We ran GGA-PBEsol on Au (Fm-3m) (in shear on (111) along [-1-12], other stresses relaxed) and found that its τ_true at shear strain γ = 1.4% is 0.23 GPa, its τ_true at shear strain γ = 3.5% is 0.67 GPa and its τ_true at shear strain γ = 7% is 1.52 GPa.